{"compound": "amorphous multicomponent oxide with In, Ga and Zn cations in a mole ratio of 3:1:1", "system": "O atom (bonded to 2 In, 1 Ga and 1 Zn at 1.99 to 2.34 Å), pristine, quenched model 5", "method": "HSE06 on r2SCAN geometries", "remark": "such values missed their lab check; a learned potential made the glass", "¹⁷O C_Q [MHz]": -2.15}
{"compound": "amorphous oxide of In and Ga in the atomic ratio 1:2", "system": "O atom (bonded to 2 Ga at 1.79 to 1.83 Å), pristine, quenched model 6", "method": "DFT-r2SCAN", "remark": "such values missed their lab check; a learned potential made the glass", "¹⁷O C_Q [MHz]": 5.54, "η_Q": 0.53}
{"compound": "amorphous oxide of In and Zn in the atomic ratio 1:2", "system": "O atom (bonded to 1 In and 3 Zn; 3.06 Å from the defect) at an O vacancy with one H 4.2 Å away (charge -1; as H on metal; the missing O was bonded to 2 In and 2 Zn; the metals nearest to the vacant site are In at 1.6 Å, Zn at 2.0 Å, Zn at 2.5 Å, In at 3.1 Å and Zn at 3.3 Å)", "method": "HSE06 on r2SCAN geometries", "remark": "such values missed their lab check; a learned potential made the glass; it may ionize in a larger cell; metals trap two of the electrons, and in HSE06 such forms are almost never as stable as charge +1", "¹⁷O C_Q [MHz]": -1.80}
{"compound": "amorphous Ga2O3", "system": "O atom (bonded to 3 Ga; 2.96 Å from the defect) at an O vacancy (charge +2; the missing O was bonded to 3 Ga; nearest metals Ga at 1.7 Å, Ga at 2.0 Å, Ga at 2.8 Å, Ga at 3.3 Å and Ga at 3.3 Å)", "method": "DFT-r2SCAN", "remark": "such values missed their lab check; a learned potential made the glass; includes a lasting rearrangement of the glass", "¹⁷O C_Q [MHz]": 4.33, "η_Q": 0.11}
{"compound": "amorphous oxide of Ga and Zn in the atomic ratio 1:1", "system": "O atom (neighbours Ga at 1.86 Å (which has 5 O), Ga at 1.88 Å (5 O), Zn at 1.94 Å (4 O), Zn at 2.45 Å (4 O); 2.51 Å from the defect) at interstitial H (charge -1; as H on metal; nearest metals Zn at 1.7 Å, Ga at 1.8 Å, Zn at 3.1 Å, Zn at 3.2 Å and Ga at 3.2 Å)", "method": "LAK on r2SCAN geometries", "remark": "such values missed their lab check; a learned potential made the glass; usually not the lowest form at this charge; the sign means little, as η is near 1", "¹⁷O C_Q [MHz]": -3.00, "η_Q": 0.94}
{"compound": "amorphous In-Ga-Zn oxide (In:Ga:Zn = 1:3:6)", "system": "O atom (bonded to 1 Ga and 2 Zn at 1.83 to 1.93 Å), defect-free, quenched sample 8", "method": "DFT-r2SCAN", "remark": "such values missed their lab check; a learned potential made the glass", "¹⁷O C_Q [MHz]": 4.21, "η_Q": 0.66}
{"compound": "amorphous InGaZnO4 (cooled at 3 K/ps)", "system": "O atom (bonded to 2 In, 1 Ga and 1 Zn at 1.86 to 2.30 Å), defect-free, quenched sample 6", "method": "DFT-r2SCAN", "remark": "such values missed their lab check; a learned potential made the glass", "¹⁷O C_Q [MHz]": -3.10, "η_Q": 0.70}
{"compound": "amorphous multicomponent oxide with In, Ga and Zn cations in a mole ratio of 1:4:1", "system": "O atom (bonded to 1 In, 2 Ga and 1 Zn at 1.83 to 2.11 Å), pristine, quenched model 7", "method": "HSE06 on r2SCAN geometries", "remark": "such values missed their lab check; a learned potential made the glass", "¹⁷O C_Q [MHz]": -2.80}
{"compound": "amorphous multicomponent oxide with In, Ga and Zn cations in a mole ratio of 10:1:1", "system": "O atom (bonded to 1 In and 3 Zn; 3.45 Å from the defect) at an O vacancy holding one H (charge +1; as H on metal; the missing O was bonded to 3 In and 1 Zn; nearest metals In at 2.2 Å, In at 2.3 Å, Zn at 2.7 Å, In at 2.7 Å and Zn at 3.6 Å)", "method": "LAK on r2SCAN geometries", "remark": "such values missed their lab check; a learned potential made the glass", "¹⁷O C_Q [MHz]": -2.45}
{"compound": "amorphous oxide of In and Zn in the atomic ratio 1:5", "system": "O atom (bonded to 4 Zn; 3.17 Å from the defect) at an O vacancy holding one H (charge -1; as H on metal; the missing O was bonded to 4 Zn; nearest metals Zn at 1.7 Å, Zn at 1.8 Å, Zn at 1.9 Å, Zn at 2.1 Å and Zn at 3.2 Å)", "method": "LAK on r2SCAN geometries", "remark": "such values missed their lab check; a learned potential made the glass; it may ionize in a larger cell; metals trap two of the electrons, and in HSE06 such forms are almost never as stable as charge +1; the sign means little, as η is near 1", "¹⁷O C_Q [MHz]": -1.44}
{"compound": "amorphous multicomponent oxide with In, Ga and Zn cations in a mole ratio of 2:1:2", "system": "O atom (bonded to 1 In and 3 Zn; 3.33 Å from the defect) at an O vacancy (charge 0; the missing O was bonded to 2 Ga and 1 Zn; nearest metals Ga at 1.3 Å, Zn at 1.9 Å, Ga at 2.7 Å, Zn at 2.8 Å and In at 3.4 Å)", "method": "HSE06 on r2SCAN geometries", "remark": "such values missed their lab check; a learned potential made the glass; includes a lasting rearrangement of the glass", "¹⁷O C_Q [MHz]": 2.10}
{"compound": "amorphous oxide of In and Ga in the atomic ratio 3:1", "system": "O atom (bonded to 3 In and 1 Ga; 3.01 Å from the defect) at an O vacancy holding one H (charge +1; as H on metal; the missing O was bonded to 4 In; nearest metals In at 2.2 Å, In at 2.3 Å, In at 2.3 Å, In at 2.4 Å and In at 3.6 Å)", "method": "LAK on r2SCAN geometries", "remark": "such values missed their lab check; a learned potential made the glass", "¹⁷O C_Q [MHz]": -2.80}
{"compound": "amorphous multicomponent oxide with In, Ga and Zn cations in a mole ratio of 5:1:6", "system": "O atom (bonded to 2 In and 2 Zn; 2.66 Å from the defect) at an O vacancy with one H 3.7 Å away (charge -1; as H on metal; the missing O was bonded to 2 In and 2 Zn; the metals nearest to the vacant site are Zn at 1.8 Å, In at 2.0 Å, Zn at 2.3 Å, In at 2.7 Å and In at 3.4 Å)", "method": "HSE06 on r2SCAN geometries", "remark": "such values missed their lab check; a learned potential made the glass; it may ionize in a larger cell; metals trap two of the electrons, and in HSE06 such forms are almost never as stable as charge +1", "¹⁷O C_Q [MHz]": -2.52}
{"compound": "amorphous Ga-Zn oxide (Ga:Zn = 2:1)", "system": "O atom (bonded to 2 Ga and 1 Zn; 2.88 Å from the defect) at an O vacancy with one H 3.4 Å away (charge +1; as H on metal; the missing O was bonded to 2 Ga and 1 Zn; the metals nearest to the vacant site are Ga at 1.7 Å, Ga at 2.0 Å, Zn at 2.1 Å, Ga at 3.3 Å and Zn at 3.4 Å)", "method": "HSE06 on r2SCAN geometries", "remark": "such values missed their lab check; a learned potential made the glass", "¹⁷O C_Q [MHz]": 4.98}
{"compound": "amorphous In-Zn oxide (In:Zn = 5:1)", "system": "O atom (bonded to 2 In and 2 Zn; 3.19 Å from the defect) at an O vacancy (charge +2; the missing O was bonded to 2 In and 1 Zn; nearest metals Zn at 2.3 Å, In at 2.3 Å, In at 2.5 Å, Zn at 3.0 Å and Zn at 3.1 Å)", "method": "DFT-r2SCAN", "remark": "such values missed their lab check; a learned potential made the glass", "¹⁷O C_Q [MHz]": 3.04, "η_Q": 0.32}
{"compound": "amorphous multicomponent oxide with In, Ga and Zn cations in a mole ratio of 5:1:3", "system": "O atom (neighbours Zn at 1.91 Å (which has 4 O), Zn at 1.93 Å (4 O), In at 2.12 Å (4 O); 2.85 Å from the defect) at an O vacancy holding two H (charge 0; as two H on metals; the missing O was bonded to 2 In, 1 Ga and 1 Zn; nearest metals Zn at 2.1 Å, Ga at 2.1 Å, In at 2.2 Å, In at 2.3 Å and In at 3.4 Å)", "method": "HSE06 on r2SCAN geometries", "remark": "such values missed their lab check; a learned potential made the glass", "¹⁷O C_Q [MHz]": 4.64, "η_Q": 0.24}